First-principles data

According to HSE06, Ta3MoW4 (P4/mmm) has a calculated energy gap of 0.00 eV.

According to MACE-MPA-0+D3(BJ) (machine-learned potential), InGa4As2Sb3 (Imm2) (+2% biaxial strain in the (001) plane) (remark: without LO-TO splitting) has an ω_max(Γ) of 233 1/cm.

According to r2SCAN, Ba6S5Te (C2/m) (remark: doubtful) has an electron effective mass m* of 0.44 m₀.

At the PBEsol level, HfNb2TiC4 (P2/m) shows a ΔEf of -0.81 eV per atom.

According to r2SCAN, wurtz-stannite ZnCu2SiS4 has a total (electronic + ionic) dielectric constant of 8.8.

At the PBEsol level, LaMnPb (P4/nmm) (remark: not the ground state) shows a K0 of 61 GPa.

At the SCAN level, LuRhAu2 (P4/mmm) shows a ΔEf of -0.84 eV per atom.

At the r2SCAN level, RbK2LaCl6 (R3) (+3% uniaxial strain along [0001]) shows a strain energy of 0.962 meV/atom and a uniaxial tensile stress (negative in compression) of 0.291 GPa.

At the HSE06 level, Sr3In2O5Se (P4/mmm) shows a ΔEf of -2.11 eV per atom.

At the PET-OMAD-S (machine-learned potential) level, cubic diamond (C) (biaxial ε∥ = -2.4%, (110) plane) shows a strain energy of 24.95 meV/atom and a mean biaxial stress (tension positive) of -31.44 GPa.

At the OFR2 level, MoPt2Co (P4/mmm) shows a mean density of states in a window of roughly ±0.2 eV centred on EF of 0.772 states/eV per atom, a mean magnitude of the group velocity on the Fermi surface of 3.961 10⁵ m/s, a DOS spin polarization near EF of -43.27 % and a maximum site-projected spin moment of 1.998 Bohr magnetons.

According to rVV10, LaYLuF3Br6 (Cm) has a VRH shear modulus G of 14.38 GPa, a Hill Young's modulus EH of 36.19 GPa, a maximum phonon frequency at Γ (simulation cell) of 487.4 1/cm, a mixing energy relative to YLu2F3Br6 and La2YF3Br6 in the C2/m structure of 2.018 meV/atom and a Poisson's ratio from the Hill-averaged bulk and shear moduli of 0.258.

At the HSE06 level, Rh8CoNi (P2/m) shows a mean density of states in a window of roughly ±0.4 eV centred on EF of 0.751 states/eV per atom, a DOS spin polarization near EF of -2.14 % and a maximum site-projected spin moment of 2.467 Bohr magnetons.

According to optB88-vdW, Te (P3_121) ([0001], [1-100] shear strain component = +1.5%) has a strain energy of 0.847 meV/atom and a stress in shear of 0.534 GPa.

At the rVV10 level, TiTaS3Se (P3m1) (remark: without LO-TO splitting) shows an ω_max(Γ) of 360 1/cm.

According to RPA@r2SCAN, CsHF (C2/m) (remark: doubtful: it includes the strain energy of another functional's geometry) has a ΔEf of -1.86 eV per atom.

At the PBEsol level, Mn3Si4 (I4/mmm) shows a K0 of 232 GPa.

At the HSE06+D3 level, BeS (P-3m1) (-2% biaxial strain in the (0001) plane) shows an a-axis lattice constant of 3.374 angstrom, a lattice parameter c of 6.172 angstrom, a volumetric mass density of 2.241 g/cm^3, a mean nearest-neighbor separation of 2.047 angstrom, a distance from beryllium to the closest atom in its first coordination shell of 2.047 angstrom and a longest Be–X distance (X = first-shell neighbor) of 2.186 angstrom. When unstrained BeS (ZnS type, F-43m) is measured, the density is 2.36 g/cm³.

At the MACE-MPA-0 (machine-learned potential) level, LiScIrAs (F-43m) shows a VRH shear modulus G of 44.17 GPa, a Hill Young's modulus EH of 121.4 GPa, a stiffness matrix element C11 of 188.2 GPa, a stiffness matrix element C12 of 146.6 GPa, a stiffness matrix element C44 of 72.75 GPa and a Poisson's ratio from the Hill-averaged bulk and shear moduli of 0.374.

At the LDA level, 2H-WTe2 (biaxial ε∥ = +0.8%, (0001) plane) shows a minimum optical phonon frequency ω_min at the Γ point (imaginary modes negative) of 27.51 1/cm.

According to r2SCAN, MoSnO4 (P2_13) (biaxial ε∥ = +1.5%, (001) plane) has a strain energy of 0.964 meV/atom and a mean biaxial stress (tension positive) of 0.596 GPa.

At the r2SCAN level, NbW5V2 (I4/mmm) shows a ρ(300 K) of 4.6 micro-ohm cm.

According to PBEsol, In2Al2PSb3 (R3m) (biaxial ε∥ = -1%, (0001) plane) has a mean density of states in a window of roughly ±0.2 eV centred on EF of 0.056 states/eV per atom, a strain energy of 1.926 meV/atom and a mean biaxial stress (tension positive) of -1.064 GPa.

According to SCAN, SrPbFeNbO6 (F-43m) (remark: not the ground state) has a maximum site-projected spin moment of 4.148 Bohr magnetons.